Computed values

r²SCAN run on Cs24Pr7LuSb16O48 (P-3m1) finished: density = 5.28 g/cm³, energy above competing phases = 1 meV/atom
r²SCAN run on zirconium monogermanide (Fm-3m) finished: density = 6.65 g/cm³, cohesive energy = 5.63 eV/atom, states at Fermi level = 0.198 per eV per atom